Simulation summary

Q: What does harmonic transition-state theory on r2SCAN+rVV10//rev-vdW-DF2 give for the surface reaction SiH<sub>3</sub>SiH<sub>2</sub>(a) → SiH<sub>3</sub>(a) + SiH<sub>2</sub>(a) on NiSi(010) terminated by both Ni and Si atoms (cell with b < a < c) (remark: the same calculation in rev-vdW-DF2 missed its lab check on barriers; further bonds break past the saddle)?
A: The log10 of the forward rate constant in s⁻¹ (200 °C) is 9.6, the log10 of the forward rate constant in s⁻¹ (300 °C) is 10.2 and the log10 of the forward rate constant in s⁻¹ (400 °C) is 10.6.

Q: What does harmonic transition-state theory on optB88-vdW//rev-vdW-DF2 give for the reaction Al(C2H5)(dmap)* → Al(C2H5)* + dmap* on Al-terminated NiAl(100) (dmap: 1-dimethylamino-2-propoxide) (remark: the same calculation in rev-vdW-DF2 missed its lab check on barriers)?
A: The log10 of the forward rate constant in s⁻¹ (200 °C) is 8.9, the log10 of the forward rate constant in s⁻¹ (300 °C) is 9.7, the log10 of the forward rate constant in s⁻¹ (400 °C) is 10.2 and the log10 of the backward rate constant in s⁻¹ (300 °C, per site at unit coverages) is 6.2.

Q: What does harmonic transition-state theory on RPBE//rev-vdW-DF2 give for the reaction HfCpNCl2* + H* → HfCpNCl* + HCl* on Hf/N-terminated HfN(100) (remark: freeing the products takes more than this barrier; only an estimate, as no saddle converged; a reactant or product has no intact minimum)?
A: The log10 of the forward rate constant in s⁻¹ (200 °C, per site at unit coverages) is -8.5, the log10 of the forward rate constant in s⁻¹ (300 °C, per site at unit coverages) is -4.9 and the log10 of the forward rate constant in s⁻¹ (400 °C, per site at unit coverages) is -2.3.

Q: What does harmonic transition-state theory on RPBE//rev-vdW-DF2 give for Mo(NH<sub>3</sub>)(PF<sub>3</sub>)<sub>3</sub>* dissociation to Mo(PF<sub>3</sub>)<sub>3</sub>* + NH<sub>3</sub>* on β-Mo<sub>2</sub>N(001) (Mo/N termination)?
A: The log10 of the forward rate constant in s⁻¹ (200 °C) is 12.8, the log10 of the forward rate constant in s⁻¹ (300 °C) is 12.9 and the log10 of the forward rate constant in s⁻¹ (400 °C) is 12.9.

Task: estimate the harmonic transition-state theory on RPBE//rev-vdW-DF2 result for the reaction cyclo[C(CHCH2)CHCHCHCH]* → cyclo[C(CCH2)CHCHCHCH]* + H* on Ni-terminated δ-Ni2Si(100) (axes b < a < c) precovered with 15.3 Si per nm² (1.05 nm² cell) (remark: the barrier may be too high, as the path starts above the reactants' lowest state).
Answer: log10 of the forward rate constant in s⁻¹ (200 °C) -5.0, log10 of the forward rate constant in s⁻¹ (300 °C) -1.8 and log10 of the forward rate constant in s⁻¹ (400 °C) 0.4

Task: estimate the harmonic transition-state theory on rev-vdW-DF2 result for the reaction of adsorbed MoBr<sub>4</sub> with adsorbed B to give adsorbed MoBr<sub>3</sub> and adsorbed BBr on Mo(110) pre-covered with 23.2 B atoms per nm² (1.12 nm² cell) (remark: this method missed its lab check on clean surfaces' barriers; the path may rise further; only an estimate, as no saddle converged; may be too fast, as any rise to the separated fragments isn't counted).
Answer: log10 of the forward rate constant in s⁻¹ (200 °C, per site at unit coverages) 5.7, log10 of the forward rate constant in s⁻¹ (300 °C, per site at unit coverages) 6.8 and log10 of the forward rate constant in s⁻¹ (400 °C, per site at unit coverages) 7.6

Q: What does harmonic transition-state theory on optB88-vdW//rev-vdW-DF2 give for the reaction Ru(EtCp)2* + O* → Ru(cyclo[C(CH2CH3)CCHCHCH])(EtCp)* + OH* on Ru(10-15) precovered with 5.9 O per nm² (1.69 nm² cell) (remark: the same calculation in rev-vdW-DF2 missed its lab check on clean surfaces' barriers; the layer rearranges into a higher form than its reference, and a lower one may exist; an adsorbate's ring lies on the surface, and has nearly left its metal; an adsorbed state may be short-lived; the search may have missed a lower arrangement of the layer; may be too fast, as any rise to the separated fragments isn't counted)?
A: The log10 of the forward rate constant in s⁻¹ (200 °C, per site at unit coverages) is -4.2, the log10 of the forward rate constant in s⁻¹ (300 °C, per site at unit coverages) is -1.3 and the log10 of the forward rate constant in s⁻¹ (400 °C, per site at unit coverages) is 0.8.

Q: What does harmonic transition-state theory on rev-vdW-DF2 give for CH<sub>3</sub>CH<sub>2</sub>C* → CH<sub>3</sub>CHC* + H* on the Al-terminated D0₂₃ ZrAl<sub>3</sub>(110) surface (remark: this method missed its lab check on barriers)?
A: The log10 of the forward rate constant in s⁻¹ (200 °C) is 8.4, the log10 of the forward rate constant in s⁻¹ (300 °C) is 9.1, the log10 of the forward rate constant in s⁻¹ (400 °C) is 9.5 and the log10 of the backward rate constant in s⁻¹ (300 °C, per site at unit coverages) is 8.8.

Task: estimate the harmonic transition-state theory on RPBE//rev-vdW-DF2 result for the reaction cyclo[CH2CHCHCHCHCH]* → C6H6* + H* on Si/Ti-terminated Ti5Si3(0001) (remark: the program warned about an electronic state).
Answer: log10 of the forward rate constant in s⁻¹ (200 °C) 8.3, log10 of the forward rate constant in s⁻¹ (300 °C) 9.2, log10 of the forward rate constant in s⁻¹ (400 °C) 9.9 and log10 of the backward rate constant in s⁻¹ (300 °C, per site at unit coverages) -3.0

Q: What does harmonic transition-state theory on optB88-vdW//rev-vdW-DF2 give for the reaction Mo(N(CH3)2)4* → Mo(N(CH3)2)3* + N(CH3)2* on Si-terminated tetragonal MoSi2(112) precovered with 19.4 Mo per nm² (1.65 nm² cell) (remark: the same calculation in rev-vdW-DF2 missed its lab check on clean surfaces' barriers; may be too fast, as any rise to the separated fragments isn't counted)?
A: The log10 of the forward rate constant in s⁻¹ (200 °C) is 10.0, the log10 of the forward rate constant in s⁻¹ (300 °C) is 10.5, the log10 of the forward rate constant in s⁻¹ (400 °C) is 10.8 and the log10 of the reaction probability per collision from the gas (300 °C) is 0.0.

Q: What does harmonic transition-state theory on optB88-vdW//rev-vdW-DF2 give for the reaction MoH2(cyclo[CCHCHCHCH])(Cp)* → MoH2(Cp)* + cyclo[CCHCHCHCH]* on Si-terminated Mo5Si3(110) (remark: the same calculation in rev-vdW-DF2 missed its lab check on barriers)?
A: The log10 of the forward rate constant in s⁻¹ (200 °C) is 8.4, the log10 of the forward rate constant in s⁻¹ (300 °C) is 9.2, the log10 of the forward rate constant in s⁻¹ (400 °C) is 9.8 and the log10 of the backward rate constant in s⁻¹ (300 °C, per site at unit coverages) is 1.0.

Task: estimate the harmonic transition-state theory on RPBE//rev-vdW-DF2 result for splitting of chemisorbed AlHCl<sub>2</sub> into adsorbed AlHCl and a chlorine adatom on Al-terminated Ni<sub>2</sub>Al<sub>3</sub>(10-11).
Answer: log10 of the forward rate constant in s⁻¹ (200 °C) 9.3, log10 of the forward rate constant in s⁻¹ (300 °C) 9.9, log10 of the forward rate constant in s⁻¹ (400 °C) 10.3, log10 of the backward rate constant in s⁻¹ (300 °C, per site at unit coverages) 6.6 and log10 of the reaction probability per collision from the gas (300 °C) 0.0